First-principles data

crystal  space group  case  theory  d(Ge–S) of the most stretched bond at shear strain γ = 0% [Å]  d(Ge–S) of the most stretched bond at shear strain γ = 1.4% [Å]  d(Ge–S) of the most stretched bond at shear strain γ = 3.5% [Å]  d(Ge–S) of the most stretched bond at shear strain γ = 7% [Å]  d(Ge–S) of the most stretched bond at shear strain γ = 10.5% [Å]  d(Ge–S) of the most stretched bond at shear strain γ = 14% [Å]
Ge  Fd-3m  ordered alloy with S on 1 of 16 Ge sites, neutral Ge15S cell of symmetry F-43m, in shear on (111) along [11-2], other stresses relaxed  r2SCAN  2.531  2.545  2.568  2.602  2.635  2.654